Calculated properties

Formula & Space group & Functional & Remark & Mixing enthalpy with respect to Cm Cd$_{5}$S$_{2}$Se$_{3}$ and Cm Hg$_{5}$S$_{2}$Se$_{3}$ [meV/atom] \\
\hline
Cd4HgS2Se3 & Cm & HSE06 & doubtful: it includes the strain energy of another functional's geometry & 2.403 \\